DFT results

wurtzite InN in P63mc, (11-20) surface, 5.3 Å film; DFT (PBEsol); surface energy: 1.50 J/m2
Y₃Sc₄InN₈ in Pm, neutral Sc monovacancy (site 3 of 4), 32-atom cell, chemical potentials of the pure elements; DFT (PBEsol) (remark: doubtful: it includes the strain energy of another functional's geometry); defect formation energy: 9.04 eV
RbTiPBr2 in P-6m2; DFT (PBEsol); density of states within about 0.4 eV of the Fermi level: 0.302 states/eV per atom
PdPt₃Ge₂Si₂ in Cc; PET-OMAD-S (machine-learned potential); shear modulus (Hill average): 59.09 GPa; Young's modulus (Hill average): 158.5 GPa; highest zone-centre vibration of the computed cell: 391.5 cm⁻¹; energy of mixing from Pd2GeSi and Pt2GeSi in the Pmn21 structure: -10.13 meV/atom
Li₄RhH₄ in I4/m, Ir substituting for Rh, site fraction 1/4; r2SCAN meta-GGA; density of states within about 0.4 eV of the Fermi level: 0.126 states/eV per atom
willemite-II silicon nitride, neutral Si monovacancy, 28-atom cell, N-rich growth conditions; PET-OMat-S+D3(BJ) (machine-learned potential); defect formation energy: 7.74 eV
pretulite (scandium orthophosphate); r2SCAN meta-GGA; energy of formation: -3.22 eV/atom
AuCuSn₈ in C222, (100) surface, 13.3 Å thick film; revPBE (remark: doubtful: it includes the strain energy of another functional's geometry); surface energy: 0.53 J/m2
Ta₃Ge₂Si₄ in C222, (001) surface, 19.9 Å thick film; DFT-LDA; work function: 4.47 eV
Sb₂Cl₃I₃ in P31m, two-dimensional structure, 1 layer thick; PBE0@PBE (remark: doubtful); electron affinity: 3.93 eV
NiCu in C2/m, (100) surface, 4.0 Å thick film; DFT (PBEsol); work function: 5.13 eV
tantalum digermanide in P6₂22; BLYP; calculated band gap: 0.00 eV; vs experiment: band gap = 0 eV (C40, a metal, no gap)